Calculated properties

the rhombohedral germanium monotelluride (11$\bar{2}$0) surface (10.4 Å thin film) was studied in HSE06, where its ionization energy equals 4.87 eV.
Within PBEsol, the In$_{3}$PSb$_{2}$ (010) surface (Imm2, no. 44) (20.1 Å thin film) is found to have an ionization energy of 4.55 eV.
the rock-salt magnesium sulphide (001) surface (Fm$\bar{3}$m, no. 225) (7.8 Å thin film) was studied in PBE, where its ionization energy equals 5.56 eV.
the monoclinic GaAlO$_{3}$ (100) surface (C2/m, no. 12) (5.9 Å thin film) was studied in PBEsol, where its ionization energy equals 7.22 eV.
the potassium bismuthate (11$\bar{2}$0) surface (R$\bar{3}$c, no. 167) (6.0 Å thin film) was studied in SCAN, where its ionization energy equals 6.00 eV.
The (100) surface of K2PtH4 (I4/mmm) (11.3 Å film) was studied in HSE06@PBE, where its ionization energy equals 5.84 eV.
The (11-20) surface of MgCdS2 (P3m1) (4.1 Å film) was studied in PBEsol, where its ionization energy equals 6.36 eV.
Within PBEsol, the (110) surface of rock-salt NaBr (Fm-3m) (8.4 Å film) is found to have an ionization energy of 6.05 eV.